Computed values

SiH$_{2}$I$_{2}$ adsorbed on the Cp-precovered, Ni/Si-terminated NiSi(111) surface (1.9 Cp/nm²), periodic surface cell of 1.54 square nanometres | rev-vdW-DF2 (remark: an adsorbed state may be short-lived) | net atoms-in-molecules (AIM) charge of the adsorbate -0.06 e | ΔWF on adsorption 0.37 eV | top harmonic vibrational frequency of the adsorbed species 2178 1/cm
Rh(acac)3 adsorbed on Rh(211) precovered with 5.6 NH per nm², 1.78 nm² cell, acac: acetylacetonate | rev-vdW-DF2 | net atoms-in-molecules (AIM) charge of the adsorbate -0.10 e | ΔWF on adsorption -0.17 eV | top harmonic vibrational frequency of the adsorbed species 3108 1/cm
OH adsorbed on AlN(10-10), with one OH on each top Al and one H on each top N, adsorbed without dissociation, 1.08/nm² | r²SCAN+rVV10 (remark: the surface is metastable, as it has a lower form; at best metastable, as a reacted form is lower in r2SCAN+rVV10; a bond of the surface opens) | net QTAIM charge of the adsorbate -0.85 e | vacuum level shift upon adsorption -0.43 eV | absolute value of the Hirshfeld magnetic moment on the adsorbate 0.00 μB
atomic H adsorbed on Al/Ni-terminated NiAl(110) precovered with 1.2 iPr-dad per nm², 1.64 nm² cell, iPr-dad: 1,4-diisopropyl-1,4-diazabutadiene | rev-vdW-DF2 | net atoms-in-molecules (AIM) charge of the adsorbate -0.41 e | ΔWF on adsorption -0.01 eV | top harmonic vibrational frequency of the adsorbed species 1089 1/cm
CHCHCHCHCCH adsorbed on W(110) | rev-vdW-DF2 | net atoms-in-molecules (AIM) charge of the adsorbate -2.26 e | adsorption-induced work function change at a coverage of one adsorbate per 1.14 nm² -0.58 eV | top harmonic vibrational frequency of the adsorbed species 3049 1/cm
CH3CH2O adsorbed on Mo(110) precovered with 10.7 O per nm², 1.12 nm² cell | rev-vdW-DF2 (remark: the layer has a lower arrangement that the search missed) | net atoms-in-molecules (AIM) charge of the adsorbate -0.44 e | ΔWF on adsorption -0.67 eV | top harmonic vibrational frequency of the adsorbed species 3052 1/cm
HCOO adsorbed on Ru(0001) precovered with 5.9 Cl per nm², 1.02 nm² cell | rev-vdW-DF2 | net atoms-in-molecules (AIM) charge of the adsorbate -0.56 e | ΔWF on adsorption -0.12 eV | top harmonic vibrational frequency of the adsorbed species 2966 1/cm
SiMe3Cl adsorbed on Ge(110), with one H on each top Ge atom, adsorbed without dissociation, 0.74/nm² | r²SCAN+rVV10 | net QTAIM charge of the adsorbate -0.01 e | vacuum level shift upon adsorption -0.26 eV